Computed values

With r²SCAN+U, we obtain for Cu2NiF9 (space group C2, #5) a hole mass (along b) of 1.4 m_e, a hole mass (at 19° from [10−1]) of 1.5 m_e and a hole mass (along [101]) of 8.0 m_e. Calculations on EuCl3·6H2O (space group P2/c, #13) with HSE06 hybrid DFT yield a calculated least direct gap of 3.07 eV. With r²SCAN+rVV10, we obtain for SrInBi4 (space group Cmcm, #63) a band centre from the Fermi level (filled shells, Bi 6p) of -2.70 eV. With r2SCAN meta-GGA, we obtain for Pt2SnSb3 (space group Pm, #6) an interband ε2 (0.5 eV) of 39, an interband ε2 (0.75 eV) of 17, an interband ε2 (1 eV) of 16, an interband ε2 (1.25 eV) of 17, an interband ε2 (1.5 eV) of 18 and an interband ε2 (2 eV) of 23. With r2SCAN meta-GGA, we obtain for LaYAl2 (space group Amm2) a colour CIELAB (L*) of 75, a colour CIELAB (a*) of 0.00, a colour CIELAB (b*) of -3 and a colour CIELAB (C*) of 3. Calculations on wurtzite-stannite Cu2HgGeS4 with r2SCAN meta-GGA yield a mean Bader basin volume (Cu) of 13.9 Å³, a mean Bader basin volume (Hg) of 23.6 Å³, a mean Bader basin volume (Ge) of 13.4 Å³ and a mean Bader basin volume (S) of 23.6 Å³. With r2SCAN meta-GGA, we obtain for the 237Np Mössbauer spectrum of YCrNpO6 (space group P-31c) an isomer shift against NpAl2 (Np) of -60 mm/s. Calculations on Pd6CuGa2 (space group P42/mnm, #136) with r2SCAN meta-GGA yield a states at the Fermi level per eV per atom of its element (Pd 4d) of 0.32, a states at the Fermi level per eV per atom of its element (Cu 3d) of 0.22, a states at the Fermi level per eV per atom of its element (Ga 4s) of 0.079 and a states at the Fermi level per eV per atom of its element (Ga 4p) of 0.37. With r2SCAN meta-GGA, we obtain for Sr2IrAu3Ga4 (space group P-4m2) a width of hyperbolic range of 0.07 eV and a mean interband ε2 from 800 to 2500 nm of 46. With HSE06 hybrid DFT, we obtain for Ru4ZnSi3 (space group P4/mmm, #123) a calculated band gap of 0.0 eV. With HSE06 hybrid DFT, we obtain for CsKTlSb (space group Amm2, #38) a calculated least direct gap of 0.69 eV, a calculated band gap with spin-orbit coupling of 0.50 eV and a calculated least direct gap with spin-orbit coupling of 0.54 eV. With r2SCAN meta-GGA, we obtain for Ni3Pt4Al2 (space group C2/m, #12) a resistivity times mean free path along worst axis of 16.1 ×10⁻¹⁶ Ω m² and a spin polarisation of current of 59 %. Calculations on KTl2AuO2 (space group Pnnm) with r²SCAN+rVV10 yield a distance to the next valence band of 0.00 eV. With r2SCAN meta-GGA, we obtain for Hf3Zr3TaN8 (space group R-3m) a width of hyperbolic range of 0.00 eV and a mean interband ε2 from 800 to 2500 nm of 20. With r2SCAN meta-GGA, we obtain for BaMgPdSn2 (space group I-4m2, #119) a reflectance (450 nm) of 44 %, a reflectance (550 nm) of 48 %, a reflectance (633 nm) of 45 % and a reflectance (650 nm) of 45 %. With HSE06 hybrid DFT, we obtain for BaZnOTe (space group P3m1, #156) a calculated least direct gap of 2.90 eV, a calculated band gap with spin-orbit coupling of 2.62 eV and a calculated least direct gap with spin-orbit coupling of 2.62 eV.